Calculated properties

According to HSE, V_N near the Al$_{2}$O$_{3}$/Al$_{0.25}$Ga$_{0.75}$N(0001) interface (Al$_{2}$O$_{3}$/Al$_{0.25}$Ga$_{0.75}$N(0001) (Ga face) interface 1, site in the Al$_{0.25}$Ga$_{0.75}$N 4.0 Å from the interface, 2 Al + 2 Ga neighbours) (remark: one site in one model; this method missed its lab check) has a 69Ga isotropic hyperfine interaction at the main spin-bearing atom, charge state 0 of 1453.5 MHz. At the HSE06 (relaxed in HSE06) level, a-In-Ga-Zn-O (In:Ga:Zn = 1:1:2) containing an H_i defect (162-atom cell, configuration 7) (remark: a learned potential made the glass; not checked against measurements; the RPA puts such levels lower in energy; corrected for the glass's own relaxation) shows a charge transition level ε(+1/-1) below the CBM using the lowest-energy site of each charge state (-1 state restricted to the hydride) of -0.72 eV and an energy of the conduction band minimum relative to the (+1/-1) transition level, between each charge state's most favourable site of -0.48 eV. At the RPBE on r2SCAN+rVV10 geometries level, one Bi atom on suspended single-layer 1T-ZrS$_{2}$ with a closest-spaced pair of V_S, one per face (remark: not checked against measurements; may not be converged; the empty opening is metastable; leaving the opening costs more) shows a through-sheet diffusion barrier from where the atom lands of 1.79 eV. According to ωB97M-V//PBE0-D3(BJ), the gas-phase reaction WO2I2 + H2 → WO2HI + HI (remark: not checked against measurements) has a ΔrH(298 K) of 109.0 kJ mol⁻¹, a G(products) − G(reactants) at 298 K and 1 bar of 98 kJ mol⁻¹, a G(products) − G(reactants) at 500 K and 1 bar of 90 kJ mol⁻¹ and a G(products) − G(reactants) at 700 K and 1 bar of 83 kJ mol⁻¹. At the scalar-relativistic r2SCAN level, the isolated neutral H–Fe diatomic system (lowest-lying electronic state obtained) shows an E(next) − E(lowest) for the electron configurations found at R = 0.6 Å of 0.23 eV, an E(next) − E(lowest) for the electron configurations found at R = 0.7 Å of 0.28 eV, an E(next) − E(lowest) for the electron configurations found at R = 0.8 Å of 0.28 eV, an E(next) − E(lowest) for the electron configurations found at R = 0.9 Å of 0.27 eV, an E(next) − E(lowest) for the electron configurations found at R = 1 Å of 0.21 eV and an E(next) − E(lowest) for the electron configurations found at R = 1.1 Å of 0.10 eV. At the rev-vdW-DF2 level, CH$_{3}$CHC(C)O adsorbed on the Ru(10$\bar{1}$5) surface shows a smallest bond length between C of the adsorbate and Ru of the surface of 2.03 Å, a smallest bond length between O of the adsorbate and Ru of the surface of 2.00 Å, a longest C-C bond length in the adsorbate of 1.51 Å, an internal C-O bond length of the adsorbate of 1.34 Å and an internal C-H bond length of the adsorbate of 1.10 Å. At the DFT-LDA level, rutile TiO$_{2}$ codoped with 1 Al_Ti and 1 F_O per 8 f.u. (most stable candidate in the search, -2% biaxially strained (001) layer with Cm symmetry, rutile prototype axes with b ≥ a, monodomain at 0 K with no strain relaxation) (remark: the same calculation in r2SCAN+rVV10 missed its lab check; r2SCAN+rVV10 missed a lab check of how strain shifts anatase's soft mode; undoped rutile TiO2 comes out much too soft) shows an out-of-plane ΔP at 1 MV/cm (softer polarity) of 8.37 μC cm⁻² and an energy-storage density W at 1 MV/cm normal to the film in the softer sense of 4.16 J/cm³. At the a collision-limit estimate on PBE0-D3(BJ) level, the gas-phase reaction Co(dmae)3 → Co(dmae)2 + dmae (dmae: 2-dimethylaminoethoxo) (remark: not checked against measurements; a ground state's spin is unsure) shows an upper-limit estimate of log10(k$_{∞}$ / s⁻¹) at T = 200 °C of 4.2, an upper-limit estimate of log10(k$_{∞}$ / s⁻¹) at T = 300 °C of 7.0 and an upper-limit estimate of log10(k$_{∞}$ / s⁻¹) at T = 400 °C of 9.0. According to rev-vdW-DF2//r2SCAN+rVV10, the ligand transfer F* + SiCl4 → Cl* + SiFCl3, which hands Cl to a top Hf atom (originally bonded to 5 F and 3 O) on fluorinated monoclinic HfO2(-111), with 18.3 F per nm² (1.31 nm² cell) (remark: r2SCAN+rVV10 missed its lab check on barriers; the starting site has a lower form; the surface is metastable, as it has a lower form) has an activation barrier relative to the adsorbed state of 1.16 eV, an E$_{TS}$ relative to the separated reactants of 0.81 eV and a barrier for the reverse step, starting from the adsorbed products of 0.73 eV. According to r²SCAN, an added Ru atom in a-Ta$_{2}$O$_{5}$ (q = +4, midgap Fermi level, mean over the most stable site in each supercell) (remark: not checked against measurements; a learned potential made the glass) has an E$_{sol}$ (ref. bulk Ru) of 1.42 eV and a solution energy with a gas-phase Ru atom as reference of -4.86 eV. According to PBE0-D3(BJ), the gas-phase reaction IrCl(CO)3 → IrCl(CO)2 + CO (remark: not checked against measurements) has a heat of reaction, ΔH, at 298 K of 150.9 kJ mol⁻¹ and an entropy of reaction at 298 K and 1 bar of 150 J/(mol K). At the CCSD(T)//ωB97X-D3(BJ) level, the gas-phase dissociative ionization e⁻ + GaMe2I → GaMeI⁺ + CH3 + 2 e⁻ (remark: not checked against measurements) shows a thermochemical threshold at 0 K of 9.85 eV. According to LAK ΔSCF on r2SCAN geometries, an O atom (neighbours Ga at 1.85 Å (which has 4 O), In at 2.06 Å (5 O), In at 2.14 Å (6 O)) in amorphous InGaZnO4 (cooled at 270 K/ps) (defect-free, quenched sample 5) (remark: not checked against measurements; a learned potential made the glass) has an O 1s core-level shift (CLS) from the mean O binding energy in the pristine film of -0.01 eV. According to rev-vdW-DF2, the reaction Al(CH3CH(CH2)CH3)2F* → Al(CH3CH(CH2)CH3)F* + CH3CH(CH2)CH3* on Al-terminated Al3Ti(110) (remark: this method puts whole depositions too far uphill) has a reaction energy with each species adsorbed separately of -0.10 eV. According to rev-vdW-DF2, SiCl2 adsorbed on Si-terminated tetragonal MoSi2(112) precovered with 3.2 CH per nm² (A = 1.24 nm²) (remark: the surface itself rearranges) has a nearest-neighbour distance from adsorbate Si to surface Si of 2.41 Å and a maximum Cl–Si bond distance in the adsorbate of 2.11 Å. According to HSE06 on r2SCAN geometries, F-43m 3C-SiC with In impurities filling 3.7% of the C sites (N_In = 1.8×10²¹ cm⁻³) (regularly spaced neutral dopants, constrained to the pristine r2SCAN cell, no SO coupling) (remark: not checked against measurements) has a calculated mean energy of the lowest minority-spin impurity band in the gap (above the valence band edge) of 1.31 eV, a calculated bottom of the lowest minority-spin impurity band in the gap (above the valence band edge) of 1.08 eV, a calculated top of the lowest minority-spin impurity band in the gap (above the valence band edge) of 2.66 eV, an electron filling of the lowest-energy minority-spin impurity band in the bandgap of 88 %, a share on In of the lowest minority-spin impurity band in the gap of 36 % and a weight of the lowest minority-spin in-gap impurity band on the atoms neighboring In of 31 %.